First-principles data

1. Cu2HgSiSeTe3 [Cm]: DFT-PBEsol average volume per atom 26 Å³/atom
2. FeSi2 [#123], (110) slab, 9.5 Å slab: DFT-r2SCAN surface energy σ 1.9 J m-2
3. FNiO2 [#20], neutral V_Ni defect, 32 atoms per supercell: DFT-PBEsol (remark: doubtful) density of electronic states g(E) within roughly 0.4 eV on either side of the Fermi level 0.487 states/eV per atom, degree of spin polarisation around E_F -2.66 %, total spin magnetic moment of the cell 0.675 μ_B, maximum atom-resolved spin moment 0.683 μ_B
4. AsBr2La2 [#164]: vdW-DF2 density of electronic states g(E) within roughly 0.4 eV on either side of the Fermi level 0.413 states/eV per atom
5. NbPt2ScSn2 [#31]: OFR2 calculated VBM–CBM gap 0.5 eV
6. NbNi2 [#63]: vdW-DF3-opt1 calculated VBM–CBM gap 0.0 eV
7. Ag6Al [#12]: EAM (force field) lowest Γ-point phonon frequency excluding acoustic modes (imaginary reported as negative) 75.14 cm^-1
8. In3IrPdTi3 [#174], Mo_Ti defect, sublattice concentration 1/9: DFT (LDA) density of electronic states g(E) within roughly 0.4 eV on either side of the Fermi level 0.723 states/eV per atom
9. ScSiTi [#129]: PBEsol+DMFT maximum long-time d-shell magnetic moment in the paramagnetic phase 0.275 μ_B, largest instantaneous d-shell moment m_inst 1.657 μ_B, m*/m_band 1.206
10. Ti4SnPN2 [P-6m2], (11-20) surface, 6.2 Å film: DFT-PBEsol surface energy σ 2.0 J m-2
11. Ga3InP3Sb [#156]: PET-OMat-S (machine-learned potential) lowest Γ-point phonon frequency excluding acoustic modes (imaginary reported as negative) 32.44 cm^-1
12. hexagonal OZr, (10-11) slab, 5.2 Å slab: MACE-MPA-0 (machine-learned potential) surface energy σ 1.0 J m-2
13. AlAs6In5 [#5], neutral As_In defect (site 4 of 5), 36-site supercell, all Δμ = 0 relative to the elemental phases: DFT-PBEsol defect formation enthalpy ΔH_f 1.6 eV
14. AuBa2BrO2 [#166], (11-20) slab, 6.4 Å slab: DFT-HSE06 calculated VBM–CBM gap 2.9 eV
15. Al9NbTi2 [#71], (001) slab, 5.7 Å slab: r2SCAN+rVV10+SOC work function 4.5 eV
16. SrAgCu [I-4m2], Mn substituting for Cu, 1 in 10: DFT-r2SCAN a-axis length 4.354 Å, length of lattice vector c 15.82 Å, average nearest-neighbor distance at the 3-coordinate dopant site 2.569 Å, relative change in volume per atom 1.314 %
17. As6GaIn5 [#156], N_As defect (site 6 of 6), sublattice concentration 1/18: DFT-r2SCAN substitutional energy 1.3 eV
18. argutite (GeO2), Li_Ge defect, sublattice concentration 1/8: DFT-PBEsol substitutional energy 5.8 eV
19. antiperovskite Ba3OSn [#221], La_Ba defect, doped with 16.7% lanthanum: optB86b-vdW calculated energy separation between the highest filled and lowest empty states 0.000 eV
20. Pd5CuSe8 [I-4m2]: DFT-r2SCAN a-axis length 7.429 Å, length of lattice vector c 10.51 Å
21. Co4NiPd2Pt3 [#123], (110) slab, 7.5 Å slab: DFT-r2SCAN surface energy σ 2.0 J m-2
22. Co3U [#166]: DFT-r2SCAN a-axis length 4.730 Å, length of lattice vector c 23.85 Å; vs experiment: a = 4.849, c = 24.317 Å (PuNi3 type, X-ray diffraction)
23. BeZn2S3 [Imm2]: DFT-HSE06 calculated VBM–CBM gap 4.1 eV
24. BiO6SbZn2 [#148], Se_O defect, sublattice concentration 1/18: DFT-r2SCAN substitutional energy 2.6 eV